First-principles data

r²SCAN+rVV10 shifted to the HSE06 gap run on InGa2Cl7 in Pna21 finished: long-wavelength index of refraction = 1.84, electronic dielectric constant = 3.37, 589 nm refractive index = 1.88, Δn(λ → ∞) = 0.011, birefringence value (Δn) at λ = 589 nm = 0.012, Abbe number V_d = 28
r²SCAN shifted to the HSE06 gap run on Sr2Cu3O5 in Cmmm finished: long-wavelength index of refraction = 2.38, electronic dielectric constant = 5.65, 589 nm refractive index = 2.62, Δn(λ → ∞) = 0.899, birefringence value (Δn) at λ = 589 nm = 1.252, Abbe number V_d = 6.1
r²SCAN+U shifted to the HSE06 gap run on AgCrF4 in P21/c finished: long-wavelength index of refraction = 1.66, electronic dielectric constant = 2.76, 589 nm refractive index = 1.68, Δn(λ → ∞) = 0.065, birefringence value (Δn) at λ = 589 nm = 0.072, Abbe number V_d = 39
r²SCAN shifted to the HSE06 gap run on Li2Sc2NiPdPb2 in P-4m2 finished: long-wavelength index of refraction = 4.73, electronic dielectric constant = 22.4, 589 nm refractive index = 4.65, Δn(λ → ∞) = 0.031, birefringence value (Δn) at λ = 589 nm = 0.185, direct absorption edge (α = 1 μm⁻¹) = 0.85 eV
r²SCAN+U shifted to the HSE06 gap run on ZrVO4 in Cmmm finished: long-wavelength index of refraction = 2.31, electronic dielectric constant = 5.31, 589 nm refractive index = 2.40, Δn(λ → ∞) = 0.165, birefringence value (Δn) at λ = 589 nm = 0.193, Abbe number V_d = 17
r²SCAN+rVV10 shifted to the HSE06 gap run on Cs4PtP2 in R-3m finished: long-wavelength index of refraction = 2.55, electronic dielectric constant = 6.48, Δn(λ → ∞) = 0.964, birefringence value (Δn) at λ = 589 nm = 1.960, direct absorption edge (α = 1 μm⁻¹) = 1.17 eV, theoretical absorption onset relative to the band gap = 0.18 eV
r²SCAN shifted to the HSE06 gap run on magnesium oxide in P3m1 finished: long-wavelength index of refraction = 1.64, electronic dielectric constant = 2.67, 589 nm refractive index = 1.66, Δn(λ → ∞) = 0.008, birefringence value (Δn) at λ = 589 nm = 0.009, Abbe number V_d = 44 [experiment: MgO (Fm-3m): electronic permittivity = 3 (square of refractive index); MgO (fcc, Fm-3m): refractive index = 1.736 (at 589 nm)]
r²SCAN+rVV10 shifted to the HSE06 gap run on K2PdBr5 in I4mm finished: long-wavelength index of refraction = 2.33, electronic dielectric constant = 5.44, 589 nm refractive index = 2.78, Δn(λ → ∞) = 0.405, birefringence value (Δn) at λ = 589 nm = 0.558, direct absorption edge (α = 1 μm⁻¹) = 1.30 eV
r²SCAN shifted to the HSE06 gap run on Li2PtTeO6 in Pnn2 finished: long-wavelength index of refraction = 2.14, electronic dielectric constant = 4.57, 589 nm refractive index = 2.20, Δn(λ → ∞) = 0.189, birefringence value (Δn) at λ = 589 nm = 0.209, Abbe number V_d = 22
r²SCAN shifted to the HSE06 gap run on BaMnS3 in C2/c finished: long-wavelength index of refraction = 3.11, electronic dielectric constant = 9.68, 589 nm refractive index = 3.67, Δn(λ → ∞) = 0.371, birefringence value (Δn) at λ = 589 nm = 0.878, direct absorption edge (α = 1 μm⁻¹) = 0.97 eV
r²SCAN+U shifted to the HSE06 gap run on BaCaFeF7 in P21/c finished: long-wavelength index of refraction = 1.53, electronic dielectric constant = 2.34, 589 nm refractive index = 1.54, Δn(λ → ∞) = 0.021, birefringence value (Δn) at λ = 589 nm = 0.023, Abbe number V_d = 62
r²SCAN+rVV10 shifted to the HSE06 gap run on Tl3Nd2DyTe6 in C2/m finished: long-wavelength index of refraction = 3.01, electronic dielectric constant = 9.08, 589 nm refractive index = 3.58, Δn(λ → ∞) = 0.030, birefringence value (Δn) at λ = 589 nm = 0.026, direct absorption edge (α = 1 μm⁻¹) = 2.19 eV
r²SCAN shifted to the HSE06 gap with spin–orbit coupling run on Cs2AuBr in P4/mmm finished: long-wavelength index of refraction = 2.10, electronic dielectric constant = 4.40, 589 nm refractive index = 2.26, Δn(λ → ∞) = 0.051, birefringence value (Δn) at λ = 589 nm = 0.113, Abbe number V_d = 7.4
r²SCAN shifted to the HSE06 gap run on Li5GaGe2O8 in P21 finished: long-wavelength index of refraction = 1.67, electronic dielectric constant = 2.80, 589 nm refractive index = 1.69, Δn(λ → ∞) = 0.014, birefringence value (Δn) at λ = 589 nm = 0.016, Abbe number V_d = 49
r²SCAN shifted to the HSE06 gap run on CaEu4F10 in Immm finished: long-wavelength index of refraction = 1.61, electronic dielectric constant = 2.61, 589 nm refractive index = 1.66, Δn(λ → ∞) = 0.007, birefringence value (Δn) at λ = 589 nm = 0.010, direct absorption edge (α = 1 μm⁻¹) = 3.44 eV
r²SCAN+rVV10 shifted to the HSE06 gap run on C17H16Cl2N2 in P-1 finished: long-wavelength index of refraction = 1.81, electronic dielectric constant = 3.29, 589 nm refractive index = 1.88, Δn(λ → ∞) = 0.130, birefringence value (Δn) at λ = 589 nm = 0.156, Abbe number V_d = 17
r²SCAN shifted to the HSE06 gap run on CoGa2IO8 in Cmmm finished: long-wavelength index of refraction = 2.18, electronic dielectric constant = 4.74, 589 nm refractive index = 2.27, Δn(λ → ∞) = 0.238, birefringence value (Δn) at λ = 589 nm = 0.257, direct absorption edge (α = 1 μm⁻¹) = 2.75 eV
r²SCAN+U+rVV10 shifted to the HSE06 gap run on Mg4NiO4(OH)2 in P-3m1 finished: long-wavelength index of refraction = 1.72, electronic dielectric constant = 2.95, 589 nm refractive index = 1.74, Δn(λ → ∞) = 0.014, birefringence value (Δn) at λ = 589 nm = 0.013, Abbe number V_d = 52
r²SCAN+rVV10 shifted to the HSE06 gap run on elpasolite Cs2KGdCl6 finished: long-wavelength index of refraction = 1.59, electronic dielectric constant = 2.53, 589 nm refractive index = 1.61, Abbe number V_d = 55, direct absorption edge (α = 1 μm⁻¹) = 6.54 eV, theoretical absorption onset relative to the band gap = 0.07 eV
r²SCAN shifted to the HSE06 gap run on K3Yb(BO3)2 in Pnnm finished: long-wavelength index of refraction = 1.58, electronic dielectric constant = 2.49, 589 nm refractive index = 1.59, Δn(λ → ∞) = 0.038, birefringence value (Δn) at λ = 589 nm = 0.041, Abbe number V_d = 65
r²SCAN shifted to the HSE06 gap run on Ag2TcO2F4 in C2/m finished: long-wavelength index of refraction = 2.38, electronic dielectric constant = 5.67, 589 nm refractive index = 3.22, Δn(λ → ∞) = 1.140, birefringence value (Δn) at λ = 589 nm = 2.563, direct absorption edge (α = 1 μm⁻¹) = 2.12 eV
r²SCAN shifted to the HSE06 gap run on NaTl3F6 in Fm-3m finished: long-wavelength index of refraction = 1.75, electronic dielectric constant = 3.05, 589 nm refractive index = 1.78, Abbe number V_d = 31, direct absorption edge (α = 1 μm⁻¹) = 4.87 eV, theoretical absorption onset relative to the band gap = 0.00 eV
r²SCAN shifted to the HSE06 gap run on AgCoS2 in R3m finished: long-wavelength index of refraction = 3.37, electronic dielectric constant = 11.4, 589 nm refractive index = 4.78, Δn(λ → ∞) = 0.034, birefringence value (Δn) at λ = 589 nm = 0.431, direct absorption edge (α = 1 μm⁻¹) = 2.12 eV
r²SCAN+rVV10 shifted to the HSE06 gap run on SrSnSe2 in Pmc21 finished: long-wavelength index of refraction = 3.32, electronic dielectric constant = 11.1, 589 nm refractive index = 3.86, Δn(λ → ∞) = 0.763, birefringence value (Δn) at λ = 589 nm = 1.221, direct absorption edge (α = 1 μm⁻¹) = 0.88 eV